DFT results

Q: What does r2SCAN give for La4FeIn (No. 71)?
A: The 5d orbital population per La atom (occupied states) is 2.3, the E_F-referenced center of mass of the occupied La 5d partial DOS is -1.36 eV, the 4f orbital population per La atom (occupied states) is 0.1, the E_F-referenced center of mass of the occupied La 4f partial DOS is -1.02 eV, the 3d orbital population per Fe atom (occupied states) is 6.7 and the E_F-referenced center of mass of the occupied Fe 3d partial DOS is -2.31 eV.

Task: estimate the r2SCAN+rVV10 result for C10H12N4O3 (No. 4).
Answer: 2p orbital population per C atom (occupied states) 2.6, occupied C 2p band center relative to the valence band maximum -5.09 eV, 1s orbital population per H atom (occupied states) 0.7, occupied H 1s band center relative to the valence band maximum -5.41 eV, 2p orbital population per O atom (occupied states) 4.7 and occupied O 2p band center relative to the valence band maximum -3.11 eV

Task: estimate the r2SCAN result for CmWN3 (Ama2).
Answer: 2p orbital population per N atom (occupied states) 4.0 and occupied N 2p band center relative to the valence band maximum -2.72 eV

Q: What does r2SCAN give for rubidium monofluorophosphate (No. 62)?
A: The 2p orbital population per F atom (occupied states) is 5.6 and the occupied F 2p band center relative to the valence band maximum is -5.31 eV.

Task: estimate the r2SCAN+rVV10 result for ReOBr4 (No. 87).
Answer: 5d orbital population per Re atom (occupied states) 4.7, E_F-referenced center of mass of the occupied Re 5d partial DOS -4.40 eV, 2p orbital population per O atom (occupied states) 4.7, E_F-referenced center of mass of the occupied O 2p partial DOS -5.76 eV, 4p orbital population per Br atom (occupied states) 5.2 and E_F-referenced center of mass of the occupied Br 4p partial DOS -2.31 eV

Q: What does r2SCAN give for CuMgF6 (P312)?
A: The 3d orbital population per Cu atom (occupied states) is 8.5, the occupied Cu 3d band center relative to the valence band maximum is -4.29 eV, the 2p orbital population per F atom (occupied states) is 5.6 and the occupied F 2p band center relative to the valence band maximum is -2.11 eV.

Q: What does r2SCAN give for KBiTeO6 (No. 149)?
A: The 3p orbital population per K atom (occupied states) is 6.0, the occupied K 3p band center relative to the valence band maximum is -10.13 eV, the 6s orbital population per Bi atom (occupied states) is 1.0, the occupied Bi 6s band center relative to the valence band maximum is -8.56 eV, the 6p orbital population per Bi atom (occupied states) is 1.1 and the occupied Bi 6p band center relative to the valence band maximum is -3.59 eV.

Task: estimate the r2SCAN+rVV10 result for C6H18Cl2N2O4 (P1).
Answer: 2p orbital population per N atom (occupied states) 3.9, occupied N 2p band center relative to the valence band maximum -6.90 eV, 3p orbital population per Cl atom (occupied states) 5.7 and occupied Cl 3p band center relative to the valence band maximum -0.48 eV

Task: estimate the r2SCAN result for Sr2AuIn2 (No. 38).
Answer: 5d orbital population per Au atom (occupied states) 9.8, E_F-referenced center of mass of the occupied Au 5d partial DOS -4.58 eV, 5s orbital population per In atom (occupied states) 1.5, E_F-referenced center of mass of the occupied In 5s partial DOS -5.29 eV, 5p orbital population per In atom (occupied states) 2.7 and E_F-referenced center of mass of the occupied In 5p partial DOS -1.65 eV

Task: estimate the r2SCAN+rVV10 result for Ba4AsPO (No. 63).
Answer: 5p orbital population per Ba atom (occupied states) 5.9, occupied Ba 5p band center relative to the valence band maximum -13.12 eV, 4s orbital population per As atom (occupied states) 1.8, occupied As 4s band center relative to the valence band maximum -8.80 eV, 4p orbital population per As atom (occupied states) 4.9 and occupied As 4p band center relative to the valence band maximum -0.84 eV

Q: What does r2SCAN give for InGa (P21/m)?
A: The 4p orbital population per Ga atom (occupied states) is 2.0 and the E_F-referenced center of mass of the occupied Ga 4p partial DOS is -3.65 eV.

Task: estimate the r2SCAN+U result for CaTiO(PO4) (C2/c).
Answer: 3d orbital population per Ti atom (occupied states) 2.1, occupied Ti 3d band center relative to the valence band maximum -2.89 eV, 3p orbital population per P atom (occupied states) 1.0, occupied P 3p band center relative to the valence band maximum -7.87 eV, 2p orbital population per O atom (occupied states) 5.1 and occupied O 2p band center relative to the valence band maximum -5.18 eV

Q: What does r2SCAN+rVV10 give for C16H13CuIN2P (No. 2)?
A: The 2p orbital population per N atom (occupied states) is 3.4, the occupied N 2p band center relative to the valence band maximum is -5.37 eV, the 1s orbital population per H atom (occupied states) is 0.7, the occupied H 1s band center relative to the valence band maximum is -6.63 eV, the 3d orbital population per Cu atom (occupied states) is 9.7 and the occupied Cu 3d band center relative to the valence band maximum is -1.28 eV.

Q: What does r2SCAN give for LaIr12B6 (No. 166)?
A: The 2p orbital population per B atom (occupied states) is 2.5 and the E_F-referenced center of mass of the occupied B 2p partial DOS is -5.43 eV.

Q: What does r2SCAN give for Pu2MnSi2 (C2/m)?
A: The 3p orbital population per Si atom (occupied states) is 2.8 and the E_F-referenced center of mass of the occupied Si 3p partial DOS is -2.62 eV.

Task: estimate the r2SCAN result for SrAu8Bi3 (P3m1).
Answer: 5d orbital population per Au atom (occupied states) 9.8, E_F-referenced center of mass of the occupied Au 5d partial DOS -4.45 eV, 6s orbital population per Bi atom (occupied states) 2.0, E_F-referenced center of mass of the occupied Bi 6s partial DOS -10.98 eV, 6p orbital population per Bi atom (occupied states) 3.3 and E_F-referenced center of mass of the occupied Bi 6p partial DOS -3.22 eV

Task: estimate the r2SCAN result for MgZr5Al3 (No. 193).
Answer: 4d orbital population per Zr atom (occupied states) 3.2, E_F-referenced center of mass of the occupied Zr 4d partial DOS -1.42 eV, 3p orbital population per Al atom (occupied states) 2.4 and E_F-referenced center of mass of the occupied Al 3p partial DOS -2.00 eV

Q: What does r2SCAN give for Zr4Ta3 (No. 191)?
A: The 4d orbital population per Zr atom (occupied states) is 3.0, the E_F-referenced center of mass of the occupied Zr 4d partial DOS is -1.16 eV, the 5d orbital population per Ta atom (occupied states) is 4.1 and the E_F-referenced center of mass of the occupied Ta 5d partial DOS is -1.44 eV.

Task: estimate the r2SCAN result for SrPt2SnSi (No. 129).
Answer: 3p orbital population per Si atom (occupied states) 3.0 and E_F-referenced center of mass of the occupied Si 3p partial DOS -4.08 eV

Q: What does r2SCAN+rVV10 give for C26H20N4O18Tb2 (P-1)?
A: The 2p orbital population per N atom (occupied states) is 2.6, the occupied N 2p band center relative to the valence band maximum is -6.89 eV, the 1s orbital population per H atom (occupied states) is 0.6, the occupied H 1s band center relative to the valence band maximum is -5.97 eV, the 5d orbital population per Tb atom (occupied states) is 1.2 and the occupied Tb 5d band center relative to the valence band maximum is -3.89 eV.

Q: What does r2SCAN give for NbNi2Pd3 (No. 65)?
A: The 4d orbital population per Nb atom (occupied states) is 4.1, the E_F-referenced center of mass of the occupied Nb 4d partial DOS is -3.38 eV, the 3d orbital population per Ni atom (occupied states) is 8.9, the E_F-referenced center of mass of the occupied Ni 3d partial DOS is -1.50 eV, the 4d orbital population per Pd atom (occupied states) is 9.2 and the E_F-referenced center of mass of the occupied Pd 4d partial DOS is -3.63 eV.

Q: What does r2SCAN give for Ta3MnFe2 (No. 65)?
A: The 5d orbital population per Ta atom (occupied states) is 4.0, the E_F-referenced center of mass of the occupied Ta 5d partial DOS is -2.84 eV, the 3d orbital population per Mn atom (occupied states) is 6.0, the E_F-referenced center of mass of the occupied Mn 3d partial DOS is -1.97 eV, the 3d orbital population per Fe atom (occupied states) is 6.9 and the E_F-referenced center of mass of the occupied Fe 3d partial DOS is -2.17 eV.

Q: What does r2SCAN+U give for TlMnPuCl6 (No. 163)?
A: The 5f orbital population per Pu atom (occupied states) is 5.2, the occupied Pu 5f band center relative to the valence band maximum is -0.55 eV, the 3p orbital population per Cl atom (occupied states) is 5.5 and the occupied Cl 3p band center relative to the valence band maximum is -2.80 eV.

Task: estimate the r2SCAN+rVV10 result for C13H10N2O (No. 4).
Answer: 2p orbital population per N atom (occupied states) 3.7 and occupied N 2p band center relative to the valence band maximum -5.51 eV